DFT results

Task: estimate the transition-state theory on r2SCAN+rVV10 result for the reaction O-H* + Hf(NEtMe)4 → O-Hf(NEtMe)3* + HNEtMe (Hf(NEtMe)4 = tetrakis(ethylmethylamido)hafnium) on hydroxylated α-cristobalite SiO2(101) (4.9 single silanols/nm²) (1.63 nm² cell, gas at 10 Pa) (remark: this method missed its lab check on sticking probabilities; an upper limit; no saddle was found).
Answer: log10 of the reaction probability at 250 °C 0.0

Task: estimate the transition-state theory on rev-vdW-DF2//r2SCAN+rVV10 result for the reaction [C4H9S]* + Ru(EtCp)2 → EtCp* + [C4H9S]Ru(EtCp) (Ru(EtCp)2 = bis(ethylcyclopentadienyl)ruthenium) at a full inhibitor layer of butanethiol (bound by BuSH + OH* → C4H9S* + H2O; 3.8 per nm²) on disordered RuO2 layer on Ru(0001), with 3.8 OH per nm² (a model of ruthenium's native oxide) (1.57 nm² cell, gas at 10 Pa) (remark: not checked against measurements; its electronic state is in doubt; no saddle was found; one patch of a glass that a learned potential made; the products lie above the transition state; with estimated vibrations).
Answer: log10 of the reaction probability at 250 °C -31.4

Task: estimate the transition-state theory on rev-vdW-DF2//r2SCAN+rVV10 result for the reaction MoO2Cl2 → MoO2Cl* + Cl* at a full inhibitor layer of (dimethylamino)dimethyl(3,3,3-trifluoropropyl)silane (bound by SiMe2(C2H4CF3)(NMe2) → SiC7H15NF3* + ½ H2; 2.0 per nm²) on bare Mo(110) (1.54 nm² cell, gas at 10 Pa) (remark: not checked against measurements; an upper limit; the inhibitors move aside, over an unknown barrier; with estimated vibrations).
Answer: log10 of the reaction probability at 400 °C 0.0

Q: What does transition-state theory on rev-vdW-DF2//r2SCAN+rVV10 give for the reaction [C4H9S]* + MoO2Cl2 → Cl* + [C4H9S]MoO2Cl at a full inhibitor layer of butanethiol (bound by BuSH → C4H9S* + H*; 4.4 per nm²), less one molecule per cell, on clean NiSi(010) (Pnma setting, b the shortest axis) (1.13 nm² cell, gas at 10 Pa) (remark: not checked against measurements; the reference layer relaxed to a lower form; the slab has a lower form; with estimated vibrations)?
A: The log10 of the reaction probability at 400 °C is -2.5.

Q: What does transition-state theory on r2SCAN+rVV10 give for the reaction O-H* + Ru(EtCp)2 → O-Ru(EtCp)* + EtCpH (Ru(EtCp)2 = bis(ethylcyclopentadienyl)ruthenium) on hydroxylated rutile SnO2(110), with 4.7 terminal OH and 4.7 bridging OH per nm² (1.29 nm² cell, gas at 10 Pa) (remark: this method missed its lab check on sticking probabilities; sensitive to the slab's thickness)?
A: The log10 of the reaction probability at 250 °C is -16.3.

Q: What does transition-state theory on ωB97M-V//r2SCAN+rVV10 give for the reaction OH* + OctPO3H2 → C8H18O3P* + H2O (with further changes of bonds; OctPO3H2 = octylphosphonic acid) on amorphous HfO2 with 6.7 OH per nm² (2.39 nm² cell, gas at 10 Pa) (remark: r2SCAN+rVV10 missed its lab check on sticking probabilities; a lower path may exist; no saddle was found; one patch of a glass that a learned potential made; with estimated vibrations)?
A: The log10 of the reaction probability at 250 °C is 0.0.

Q: What does transition-state theory on r2SCAN+rVV10 give for the reaction [C4H9S]* + RuCpEt(CO)2 → [C4H9S]Ru(C5H5)Et(CO)* + CO (RuCpEt(CO)2 = dicarbonyl(cyclopentadienyl)(ethyl)ruthenium) at a full inhibitor layer of butanethiol (bound by BuSH → C4H9S* + ½ H2; 5.6 per nm²) on clean TiN(100) surface (1.78 nm² cell, gas at 10 Pa) (remark: not checked against measurements; from a constrained structure, not a true saddle; the reference layer relaxed to a lower form; with estimated vibrations)?
A: The log10 of the reaction probability at 250 °C is -53.5.

Task: estimate the transition-state theory on rev-vdW-DF2//r2SCAN+rVV10 result for the reaction O-H* + MoO2Cl2 → O-MoO2Cl* + HCl at a full inhibitor layer of pyridine (bound by pyridine → C5H4N* + H*; 2.0 per nm²), less one molecule per cell, on amorphous MoO3 with 4.1 OH per nm² (a model of molybdenum's native oxide) (1.46 nm² cell, gas at 10 Pa) (remark: not checked against measurements; a lower path may exist; from a constrained structure, not a true saddle; one patch of a glass that a learned potential made; the constraint may raise the top; with estimated vibrations).
Answer: log10 of the reaction probability at 400 °C -5.8

Task: estimate the transition-state theory on HSE06-D3(BJ)//r2SCAN+rVV10 result for the reaction [C6H5N]H* + MoO2(acac)2 → [C6H5N]MoO2(acac)* + Hacac (MoO2(acac)2 = bis(acetylacetonato)dioxomolybdenum) at a full inhibitor layer of aniline (bound by aniline + OH* → C6H6N* + H2O; 4.5 per nm²) on non-crystalline Al2O3 with 7.2 surface OH groups per square nanometer (1.11 nm² cell, gas at 10 Pa) (remark: not checked against measurements; from a constrained structure, not a true saddle; one patch of a glass that a learned potential made; the slab has a lower form; with estimated vibrations).
Answer: log10 of the reaction probability at 250 °C -46.3

Task: estimate the transition-state theory on r2SCAN+rVV10 result for the reaction O-H* + Hf(NEtMe)4 → O-Hf(NEtMe)3* + HNEtMe (Hf(NEtMe)4 = tetrakis(ethylmethylamido)hafnium) on Si(100)-(2×1) surface with one OH and one H per dimer and all OH groups aligned on one side of the row (1.18 nm² cell, gas at 10 Pa) (remark: this method missed its lab check on sticking probabilities; an upper limit; no saddle was found).
Answer: log10 of the reaction probability at 250 °C 0.0

Q: What does transition-state theory on r2SCAN+rVV10 give for the reaction Hf(NO3)4 → HfN2O7* + NO2* + NO3* (in which further bonds part too) on bare TaN(100) (cubic, distorted) (1.54 nm² cell, gas at 10 Pa) (remark: this method missed its lab check on sticking probabilities; a lower, reacted state exists; a structure isn't fully relaxed; an upper limit; no saddle was found; the ideal slab's distortion is peculiar to this cell)?
A: The log10 of the reaction probability at 250 °C is 0.0.

Q: What does transition-state theory on rev-vdW-DF2//r2SCAN+rVV10 give for the reaction AlHMe2 → AlMe2* + H* (AlHMe2 = hydridodimethylaluminium) at a full inhibitor layer of aniline (bound by aniline → C6H6N* + ½ H2; 5.4 per nm²), less one molecule per cell, on Cu(111) (clean surface) (1.48 nm² cell, gas at 10 Pa) (remark: not checked against measurements; with estimated vibrations)?
A: The log10 of the reaction probability at 250 °C is 0.0.

Q: What does transition-state theory on r2SCAN+rVV10 give for the reaction [C5H7O2]* + Ru(PhEt)(Et-chd) → [C5H7O2]Ru(PhEt)* + Et-chd (Ru(PhEt)(Et-chd) = (1-ethyl-1,4-cyclohexadiene)(ethylbenzene)ruthenium) at a full inhibitor layer of acetylacetone (enol) (bound by Hacac + NH2* → C5H7O2* + NH3; 3.4 per nm²) on amorphous Si3N4 with surface densities of 4.3 NH2 and 4.3 NH per nm² (1.16 nm² cell, gas at 10 Pa) (remark: not checked against measurements; from a constrained structure, not a true saddle; its edge-sharing tetrahedra may be unusually reactive; one patch of a glass that a learned potential made; the products lie above the transition state; the slab has a lower form; with estimated vibrations)?
A: The log10 of the reaction probability at 250 °C is -20.9.

Q: What does transition-state theory on rev-vdW-DF2//r2SCAN+rVV10 give for the reaction O-H* + Hf(NMe2)4 → O-Hf(NMe2)3* + HNMe2 (Hf(NMe2)4 = tetrakis(dimethylamido)hafnium) on Si0.5Ge0.5(100) with OH on the Si end and H on the Ge end of each dimer, placed on alternate sides of the row (1.22 nm² cell, gas at 10 Pa) (remark: this method missed its lab check on sticking probabilities; an upper limit; no saddle was found; one random arrangement of the alloy)?
A: The log10 of the reaction probability at 250 °C is 0.0.

Q: What does transition-state theory on rev-vdW-DF2//r2SCAN+rVV10 give for the reaction Hf(OtBu)4 → C16H35HfO4* + H* (by C-H scission, on the surface's metal atoms; Hf(OtBu)4 = tetrakis(tert-butoxo)hafnium) on O-precovered Ru(0001) (θ = 0.25 ML, hcp hollows, 2×2 structure) (1.76 nm² cell, gas at 10 Pa) (remark: this method missed its lab check on sticking probabilities; with estimated vibrations)?
A: The log10 of the reaction probability at 250 °C is -0.9.

Q: What does transition-state theory on optB88-vdW//r2SCAN+rVV10 give for the reaction Hf(MeCp)2Me2 → C14H19Hf* + H* (by C-H scission; Hf(MeCp)2Me2 = dimethylbis(methylcyclopentadienyl)hafnium) at a full inhibitor layer of acetic acid (bound by AcOH → C2H3O2* + ½ H2; 7.4 per nm²), less one molecule per cell, on W(110) (clean surface) (1.48 nm² cell, gas at 10 Pa) (remark: not checked against measurements; with estimated vibrations)?
A: The log10 of the reaction probability at 250 °C is -24.3.

Task: estimate the transition-state theory on optB88-vdW//r2SCAN+rVV10 result for the reaction MoOCl4 → MoOCl3* + Cl* on bare Rh(111) (0.99 nm² cell, gas at 10 Pa) (remark: r2SCAN+rVV10 missed its lab check on sticking probabilities; a lower, reacted state exists; an upper limit; its electronic state is in doubt; no saddle was found; r2SCAN+rVV10's magnetism here may be an artefact).
Answer: log10 of the reaction probability at 250 °C 0.0

Q: What does transition-state theory on optB88-vdW//r2SCAN+rVV10 give for the reaction O-H* + MoCl5 → O-MoCl4* + HCl at a full inhibitor layer of aniline (bound by aniline + OH* → C6H6N* + H2O; 3.3 per nm²), less one molecule per cell, on hydroxyl-covered hexagonal La2O3(0001) (OH coverage 10.0 nm⁻²) (1.20 nm² cell, gas at 10 Pa) (remark: not checked against measurements; from a constrained structure, not a true saddle; the slab has a lower form; the surface has many forms, and lower ones may exist; the true top may be higher; with estimated vibrations)?
A: The log10 of the reaction probability at 400 °C is 0.0.

Task: estimate the transition-state theory on r2SCAN+rVV10 result for the reaction Ru(EtCp)2 → C14H17Ru* + H* (by C-H scission, on the surface's metal atoms; Ru(EtCp)2 = bis(ethylcyclopentadienyl)ruthenium) on bare (001) surface of tetragonal β-Mo2N-type W2N (1.46 nm² cell, gas at 10 Pa) (remark: this method missed its lab check on sticking probabilities; crowded by its periodic images; the slab has a lower form).
Answer: log10 of the reaction probability at 250 °C 0.0

Q: What does transition-state theory on rev-vdW-DF2//r2SCAN+rVV10 give for the reaction Ru(acac)3 → C15H20O6Ru* + H* (by C-H scission; Ru(acac)3 = tris(acetylacetonato)ruthenium) on Pt(111) (clean surface) (1.67 nm² cell, gas at 10 Pa) (remark: this method missed its lab check on sticking probabilities; its electronic state is in doubt)?
A: The log10 of the reaction probability at 250 °C is -0.1.

Q: What does transition-state theory on optB88-vdW//r2SCAN+rVV10 give for the reaction N-H* + MoCl5 → N-MoCl4* + HCl on a-Si2N2O with mixed termination (1.7 NH2 + 3.4 OH + 3.4 NH per nm²) (1.18 nm² cell, gas at 10 Pa) (remark: r2SCAN+rVV10 missed its lab check on sticking probabilities; its edge-sharing tetrahedra may be unusually reactive; one patch of a glass that a learned potential made; the slab has a lower form; with estimated vibrations)?
A: The log10 of the reaction probability at 250 °C is -1.0.

Q: What does transition-state theory on rev-vdW-DF2//r2SCAN+rVV10 give for the reaction Mo(PhEt)2 → Mo(PhEt)* + PhEt* (Mo(PhEt)2 = bis(ethylbenzene)molybdenum) on Co(0001) (clean surface) (1.47 nm² cell, gas at 10 Pa) (remark: this method missed its lab check on sticking probabilities; a structure isn't fully relaxed; from a constrained structure, not a true saddle; with estimated vibrations)?
A: The log10 of the reaction probability at 250 °C is 0.0.

Task: estimate the transition-state theory on rev-vdW-DF2//r2SCAN+rVV10 result for the reaction C4H9S* + H2 → BuSH + H* at a full inhibitor layer of butanethiol (bound by BuSH + OH* → C4H9S* + H2O; 5.7 per nm²) on model of the native oxide film on cobalt, wurtzite CoO(0001) with bridging OH at a surface density of 5.7 nm⁻² (1.40 nm² cell, gas at 10 Pa) (remark: r2SCAN+rVV10 missed its lab check on layers' densities and losses; a higher saddle may lie on the way; an unconfirmed saddle; the reference surface relaxed to a lower form; the surface rearranged as it relaxed; this method nearly closes the oxide's gap).
Answer: log10 of the reaction probability at 250 °C -13.1

Task: estimate the transition-state theory on optB88-vdW//r2SCAN+rVV10 result for the reaction Ru(EtCp)(dmpd) → C14H19Ru* + H* (by C-H scission; Ru(EtCp)(dmpd) = (2,4-dimethylpentadienyl)(ethylcyclopentadienyl)ruthenium) on bare TiSi2(001) in the C54 phase (1.57 nm² cell, gas at 10 Pa) (remark: r2SCAN+rVV10 missed its lab check on sticking probabilities; a higher saddle may lie on the way; the slab has a lower form; with estimated vibrations).
Answer: log10 of the reaction probability at 250 °C 0.0